Formula	System	Theory	Remark	Result
non-crystalline In–Ga–Zn oxide with [In]:[Ga]:[Zn] = 5:1:6	In atom (bonded to 5 O at 2.01 to 2.22 Å), defect-free, quenched sample 5	r2SCAN with semicore states	such values missed their lab check, which had only other elements; a learned potential made the glass	quadrupole coupling C_Q of ¹¹⁵In 234 MHz
amorphous InGaO_x (In/Ga = 1/5)	In atom (bonded to 5 O at 2.07 to 2.30 Å), defect-free, quenched sample 3	r2SCAN with semicore states	such values missed their lab check, which had only other elements; a learned potential made the glass	quadrupole coupling C_Q of ¹¹⁵In 99 MHz
amorphous In-Zn oxide (In:Zn = 1:2)	In atom (bonded to 6 O; 4.00 Å from the defect) at an O vacancy holding one H (charge +1; as H on metal; the missing O was bonded to 2 In and 2 Zn; nearest metals Zn at 1.9 Å, In at 2.1 Å, In at 2.2 Å, Zn at 2.7 Å and Zn at 3.4 Å)	HSE06 on r2SCAN geometries	such values missed their lab check, which had only other elements; a learned potential made the glass; includes a lasting rearrangement of the glass	quadrupole coupling C_Q of ¹¹⁵In 306 MHz
amorphous InZnO_x (In/Zn = 2/1)	In atom (bonded to 6 O; 3.90 Å from the defect) at an O vacancy holding one H (charge -1; as H on metal; the missing O was bonded to 2 In and 2 Zn; nearest metals Zn at 2.1 Å, Zn at 2.2 Å, In at 2.5 Å, In at 2.5 Å and In at 3.2 Å)	LAK on r2SCAN geometries	such values missed their lab check, which had only other elements; a learned potential made the glass; the structure isn't a minimum in HSE06; it may ionize in a larger cell; metals trap two of the electrons, and in HSE06 such forms are almost never as stable as charge +1; includes a lasting rearrangement of the glass	quadrupole coupling C_Q of ¹¹⁵In 183 MHz
amorphous InZnO_x (In/Zn = 5/1)	In atom (bonded to 6 O; 2.83 Å from the defect) at interstitial H (charge -1; as a hydroxyl; nearest metals In at 2.6 Å, In at 2.8 Å, In at 2.8 Å, In at 2.8 Å and In at 2.8 Å)	LAK on r2SCAN geometries	such values missed their lab check, which had only other elements; a learned potential made the glass; it may ionize in a larger cell; metals trap two of the electrons, and in HSE06 such forms are almost never as stable as charge +1; includes a lasting rearrangement of the glass	quadrupole coupling C_Q of ¹¹⁵In -84 MHz
amorphous In-Ga oxide (In:Ga = 2:1)	In atom (bonded to 5 O at 2.03 to 2.22 Å), defect-free, quenched sample 6	r2SCAN with semicore states	such values missed their lab check, which had only other elements; a learned potential made the glass	quadrupole coupling C_Q of ¹¹⁵In -220 MHz
non-crystalline In–Ga–Zn oxide with [In]:[Ga]:[Zn] = 3:2:1	In atom (bonded to 6 O at 2.07 to 2.62 Å), defect-free, quenched sample 3	LAK on r2SCAN geometries	such values missed their lab check, which had only other elements; a learned potential made the glass	quadrupole coupling C_Q of ¹¹⁵In 205 MHz
a-InGaZnO4 (cooling rate 3 K/ps)	In atom (bonded to 4 O; to 5 O without the defect; 2.29 Å from the defect) at an O vacancy (charge 0; the missing O was bonded to 2 In and 1 Ga; nearest metals In at 1.4 Å, In at 2.3 Å, Ga at 2.4 Å, In at 3.1 Å and Zn at 3.2 Å)	HSE06 on r2SCAN geometries	such values missed their lab check, which had only other elements; a learned potential made the glass	quadrupole coupling C_Q of ¹¹⁵In -192 MHz
amorphous In-Ga-Zn oxide (In:Ga:Zn = 3:1:1)	In atom (neighbours O at 2.07, 2.08 and 2.09 Å; H at 1.71 Å; nearest metal Zn at 3.05 Å; 1.71 Å from the defect) at an O vacancy holding one H (charge -1; as H on metal; the missing O was bonded to 3 In and 1 Ga; nearest metals Ga at 1.6 Å, In at 1.8 Å, In at 2.3 Å, In at 2.7 Å and In at 3.4 Å)	r²SCAN	such values missed their lab check, which had only other elements; a learned potential made the glass; metals trap two of the electrons, and in HSE06 such forms are almost never as stable as charge +1	quadrupole coupling C_Q of ¹¹⁵In -282 MHz; field-gradient asymmetry η 0.19
non-crystalline In–Ga–Zn oxide with [In]:[Ga]:[Zn] = 2:1:3	In atom (bonded to 5 O; 2.51 Å from the defect) (the higher in coupling of 2 such) at interstitial H (charge -1; as H on metal; nearest metals In at 1.9 Å, In at 2.5 Å, In at 2.5 Å, Zn at 2.5 Å and Ga at 2.7 Å)	HSE06 on r2SCAN geometries	such values missed their lab check, which had only other elements; a learned potential made the glass; usually not the lowest form at this charge	quadrupole coupling C_Q of ¹¹⁵In 183 MHz
non-crystalline In–Ga–Zn oxide with [In]:[Ga]:[Zn] = 10:1:1	In atom (bonded to 6 O at 2.09 to 2.40 Å) (the higher in coupling of 2 such), defect-free, quenched sample 6	LAK on r2SCAN geometries	such values missed their lab check, which had only other elements; a learned potential made the glass	quadrupole coupling C_Q of ¹¹⁵In 259 MHz
am-In2O3	In atom (bonded to 6 O; 3.48 Å from the defect) at an O vacancy (charge +2; the missing O was bonded to 4 In; nearest metals In at 2.5 Å, In at 2.5 Å, In at 2.5 Å, In at 2.7 Å and In at 3.5 Å)	HSE06 on r2SCAN geometries	such values missed their lab check, which had only other elements; a learned potential made the glass	quadrupole coupling C_Q of ¹¹⁵In -118 MHz
amorphous In-Ga oxide (In:Ga = 3:1)	In atom (with a share of the trapped electrons; neighbours O at 2.11, 2.15, 2.15 and 2.21 Å; nearest metal In at 2.86 Å; 3.98 Å from the defect) at interstitial H (charge -1; as a hydroxyl; nearest metals In at 2.5 Å, In at 2.6 Å, In at 2.8 Å, In at 3.0 Å and In at 3.3 Å)	HSE06 on r2SCAN geometries	such values missed their lab check, which had only other elements; a learned potential made the glass; it may ionize in a larger cell; metals trap two of the electrons, and in HSE06 such forms are almost never as stable as charge +1	quadrupole coupling C_Q of ¹¹⁵In 251 MHz; field-gradient asymmetry η 0.58
amorphous In-Ga oxide (In:Ga = 1:2)	In atom (bonded to 7 O at 2.08 to 2.62 Å), defect-free, quenched sample 7	r2SCAN with semicore states	such values missed their lab check, which had only other elements; a learned potential made the glass	quadrupole coupling C_Q of ¹¹⁵In -262 MHz
non-crystalline In–Ga–Zn oxide with [In]:[Ga]:[Zn] = 2:3:1	In atom (bonded to 5 O and 2 H; to 6 O without the defect; 2.10 Å from the defect) at an O vacancy holding two H (charge 0; as two H on metals; the missing O was bonded to 1 In and 2 Ga; nearest metals Ga at 1.8 Å, In at 2.2 Å, Ga at 2.4 Å, Ga at 3.4 Å and Ga at 3.8 Å)	LAK on r2SCAN geometries	such values missed their lab check, which had only other elements; a learned potential made the glass	quadrupole coupling C_Q of ¹¹⁵In 176 MHz
non-crystalline In–Ga–Zn oxide with [In]:[Ga]:[Zn] = 5:1:3	In atom (bonded to 5 O; 2.61 Å from the defect) at an O vacancy holding one H (charge +1; as H on metal; the missing O was bonded to 2 In and 2 Zn; nearest metals In at 1.9 Å, Zn at 2.0 Å, Zn at 2.4 Å, In at 2.6 Å and Ga at 3.5 Å)	r²SCAN	such values missed their lab check, which had only other elements; a learned potential made the glass; the sign means little, as η is near 1	quadrupole coupling C_Q of ¹¹⁵In 244 MHz; field-gradient asymmetry η 0.95